We ran hybrid DFT (HSE06) on a substitutional technetium impurity at the aluminum site in wurtzite AlN (P6$_3$mc, hexagonal) (charge -1, spin 5/2, about C3v symmetry, nucleus: Al with 4 N at 1.89 Å, 5.05 Å from the atom with the most spin) (remark: the isotropic part lacks core polarization) and found that its principal ²⁷Al hyperfine value (smallest in size) is 2.80 MHz, its principal ²⁷Al hyperfine value (middle in size) is 2.80 MHz and its principal ²⁷Al hyperfine value (largest in size) is 3.82 MHz.